Simulation summary

When the (110) surface plane of Pb4CdS5 in I4 (12.9 Å thick film) is calculated with PBEsol, the calculated lowest direct bandgap is 1.245 eV. We ran HISS on NaC2O2 in P2_1/c and found that its calculated width of the largest electronic gap close to E_F is 4.498 eV and its calculated E_LUMO − E_HOMO is 4.498 eV. We ran PBEsol on the (110) surface plane of Rh2NiAl in Fm-3m (4.2 Å thick film) and found that its N(E) within ~0.2 eV of E_F is 1.233 states/eV per atom, its spin polarization P close to the Fermi level is -32.05 % and its largest single-site spin moment (m_max) is 0.813 μ_B. When Nb3S4 in P6_3/m is calculated with SOGGA, the N(E) within ~0.4 eV of E_F is 0.388 states/eV per atom.